At the DFT-r2SCAN level, NaMgF3 (space group Pnma) shows an average electron effective mass of 0.55 m₀.
At the PBEsol+U level, ZnPbTe2 (space group P-4m2) (remark: doubtful: the gap is so narrow that the bands may be inverted) shows an average electron effective mass of 0.23 m₀.
According to DFT-PBE, AlGaP2 (space group P3m1) (+2% biaxial strain in the (0001) plane, other dimensions held) has an average electron effective mass of 0.14 m₀.
At the r2SCAN+rVV10 level, ordered GeS0.125Se0.5Te0.375 (space group Pm) shows an average electron effective mass of 0.26 m₀.